[DD-PBE0 on HSE06 geometries] cubic diamond (C), substitutional Pd dopant, charge -2, spin 1, about C3v symmetry, nucleus: C with 4 C at 1.47 to 1.56 Å, 2.66 Å from the atom with the most spin, mean of 3 alike: isotropic ¹³C hyperfine coupling a = -5.49 MHz, axial ¹³C hyperfine coupling b (A∥ = a + 2b) = 0.47 MHz, net spin on the atom (in its Voronoi cell) = -0.003 electrons
[r2SCAN on HSE06 geometries] zinc blende SiC, B-for-Si substitution adjacent to a missing Si atom, 3C polytype, charge -1, spin 1, about Cs symmetry, nucleus: C with 1 B at 1.66 Å and 2 Si at 1.88 Å, 3.58 Å from the atom with the most spin (remark: the ground state is unsure; may be spin-contaminated; in a test radical the isotropic part was over 25% off the all-electron value): isotropic ¹³C hyperfine coupling a = -48.0 MHz, axial ¹³C hyperfine coupling b (A∥ = a + 2b) = -21.1 MHz